DFT results

| Compound | Space group | System | Functional | Spectral weight on magnetic ions normalised to the total at the poorer edge of the DMFT energy gap, assigned 0 if there is no gap or a broad band sets it [%] |
|---|---|---|---|---|
| ThMnSiN | P4/nmm, tetragonal | double counting: following, bands: r2scan, kelvin: 600 | r²SCAN+DMFT at 600 K | 0.00 |